Compound, System, Functional, Remark, Result
interstitial O atom close to the interface between SiO₂ and 4H-SiC(112̄0), "1.4 Å into the 4H-SiC from interface 1, bonded to 2 Si at charge +2, bonded to 3 Si at charge -2", HISS, one site in one model; includes a wider rearrangement of the stack; its rebonding leaves an atom further out short of a bond; the defect moves or rebonds away from this site; the same calculation in HSE06 missed its lab check, "effective electron correlation energy, U_eff, of the defect in charge state +1 1.24 eV; effective electron correlation energy, U_eff, of the defect in charge state 0 2.82 eV"
Ga vacancy near the interface of Al₂O₃ on In₀.₅Ga₀.₅As(001) with As surface termination, "5.4 Å toward the In₀.₅Ga₀.₅As interior from interface 2, at the lower, As-terminated (001) face of In₀.₅Ga₀.₅As against Al₂O₃, 4 As neighbour shell", r2SCAN, one site in one model; the defect moves or rebonds away from this site; includes a wider rearrangement of the stack; the same calculation in HSE06 missed its lab check, "effective electron correlation energy, U_eff, of the defect in charge state -1 0.43 eV; effective electron correlation energy, U_eff, of the defect in charge state -2 -0.07 eV"
Mg on Hf's site near the interface of amorphous HfO2 on amorphous InGaZn4O7, "0.7 Å into the amorphous HfO2 from interface 1, at a site bonded to 5 O", r2SCAN, one site in one model; involves a charge at which the stack's own anions bond to each other; not converged with the cell's size; the same calculation in HSE06 missed its lab check, "effective electron correlation energy, U_eff, of the defect in charge state +1 -0.16 eV; effective electron correlation energy, U_eff, of the defect in charge state -1 -0.02 eV"
Zn in place of Si near the interface of amorphous SiO₂ atop amorphous InGaZnO₄ in model 2, "a-SiO₂ side, 1.6 Å from interface 2, site with 4 O nearest neighbors", r2SCAN, one site in one model; includes a wider rearrangement of the stack; involves a charge at which the stack's own anions bond to each other; not converged with the cell's size; the same calculation in HSE06 missed its lab check, "effective electron correlation energy, U_eff, of the defect in charge state 0 0.24 eV"
Si vacancy near the interface of SiO2 on Si(001) under 1.5% biaxial tension, "2.1 Å into the Si from interface 1, Si coordination 4", HSE06, one site in one model; the defect moves or rebonds away from this site; includes a wider rearrangement of the stack; its rebonding leaves an atom further out short of a bond; this method missed its lab check, "effective electron correlation energy, U_eff, of the defect in charge state 0 0.57 eV"
Ge vacancy near the SiO₂/Si₀.₅Ge₀.₅(001) interface (Si₀.₅Ge₀.₅ strained to Si), "at a depth of 9.0 Å in the Si₀.₅Ge₀.₅ from interface 2, with 2 Ge + 2 Si as nearest neighbors", r2SCAN, one site in one model; a nearby site is lower; a lower state of another sort isn't counted; the defect moves or rebonds away from this site; not converged with the cell's size; the same calculation in HSE06 missed its lab check, "effective electron correlation energy, U_eff, of the defect in charge state -2 0.56 eV; effective electron correlation energy, U_eff, of the defect in charge state -3 0.21 eV"
Cu_In point defect close to the interface of amorphous HfO₂ on amorphous In₃GaZn₂O₈, "a-In₃GaZn₂O₈ side, 0.6 Å from interface 2, site with 6 O nearest neighbors", r2SCAN, one site in one model; a lower electronic state wasn't relaxed; not converged with the cell's size, "effective electron correlation energy, U_eff, of the defect in charge state -1 1.51 eV"
interstitial H near the interface of HfO2 on GaAs(110), "1.7 Å into the amorphous HfO2 from interface 2, the lower (110) face of GaAs against HfO2, bonded to 1 O at charge +1, bonded to 1 Ga + 1 Hf at charge -1", HISS, "one site in one model; the H stays a proton, with its electrons on the stack's own atoms; its depth differs with its charge; the same calculation in HSE06 missed its lab check", "effective electron correlation energy, U_eff, of the defect in charge state 0 -1.34 eV"
O interstitial at the SiO₂/Si₀.₇₅Ge₀.₂₅(001) interface (Si₀.₇₅Ge₀.₂₅ strained to Si), "Si₀.₇₅Ge₀.₂₅ side of interface 2, 0.8 Å in, coordinated by 2 Si when charged 0 and by 2 Si when charged -2", r2SCAN, one site in one model; its rebonding leaves an atom further out short of a bond; the same calculation in HSE06 missed its lab check, "effective electron correlation energy, U_eff, of the defect in charge state -1 -4.07 eV"
H interstitial defect near the SiO₂–GaN(11̄00) interface, "5.3 Å deep on the GaN side of interface 1, q = +1 bonds to 1 N, q = -1 bonds to 3 Ga", r2SCAN, one site in one model; its depth differs with its charge; the same calculation in HSE06 missed its lab check, "effective electron correlation energy, U_eff, of the defect in charge state 0 -1.56 eV"
interstitial H near the interface of orthorhombic HfO2(100) on amorphous SiO2, "6.4 Å into the amorphous SiO2 from interface 1, bonded to 1 O at charge +1, bonded to 1 Si at charge -1", HISS, "one site in one model; the H stays a proton, with its electrons on the stack's own atoms; its depth differs with its charge; the same calculation in HSE06 missed its lab check", "effective electron correlation energy, U_eff, of the defect in charge state 0 -0.97 eV"
interstitial O in amorphous InGaZnO4 (cooled at 270 K/ps), "at a site where it rests at charge 0 as a peroxide ion, with O bonded to Ga at 1.84 Å, Zn at 2.01 Å, and O bonded to In at 2.13 Å", HSE06, "a learned potential made the glass; not checked against measurements, and a related check on crystals missed; a single hole may be bound too weakly; one site in one model; a lower form of another sort isn't counted", effective U parameter (correlation energy) -0.84 eV
N_O point defect close to the interface of amorphous Al₂O₃ on amorphous InGa₃Zn₂O₈, "d = 0.2 Å from interface 1 into a-InGa₃Zn₂O₈, first shell 1 Al / 1 Ga / 1 Zn", HISS, one site in one model; includes a wider rearrangement of the stack; not converged with the cell's size; the same calculation in HSE06 missed its lab check, "effective electron correlation energy, U_eff, of the defect in charge state +1 -0.35 eV"
an Al vacancy near the interface of pseudomorphic Al0.5Ga0.5N on GaN(0001), "1.0 Å into the Al0.5Ga0.5N from interface 2, the N face, (000-1), of GaN against Al0.5Ga0.5N, at a site bonded to 4 N", TASK, one site in one model; the defect moves or rebonds away from this site; not converged with the cell's size; the same calculation in HSE06 missed its lab check, "effective electron correlation energy, U_eff, of the defect in charge state +3 1.04 eV"
N_O point defect close to the interface of amorphous HfO₂ on amorphous InGa₃Zn₂O₈, "0.1 Å from interface 1 in a-InGa₃Zn₂O₈, coordinated by 2 Hf and 1 In", HISS, one site in one model; includes a wider rearrangement of the stack; not converged with the cell's size; the same calculation in HSE06 missed its lab check, "effective electron correlation energy, U_eff, of the defect in charge state +4 0.74 eV; effective electron correlation energy, U_eff, of the defect in charge state +3 0.42 eV"
W_Hf defect near the amorphous HfO₂/1L WS₂ interface, "a-HfO₂ side, 2.2 Å from interface 1, site with 7 O nearest neighbors", HISS, one site in one model; the defect moves or rebonds away from this site; the same calculation in HSE06 missed its lab check, "effective electron correlation energy, U_eff, of the defect in charge state -1 1.17 eV"
interstitial H near the interface of amorphous Al2O3 on ZnO(11-20), "amorphous Al₂O₃ layer, 1.9 Å away from interface 1, bonded to 1 oxygen when the charge is +1 and to 1 aluminum when it is -1", TASK, one site in one model; the same calculation in HSE06 missed its lab check, "effective electron correlation energy, U_eff, of the defect in charge state 0 -4.04 eV"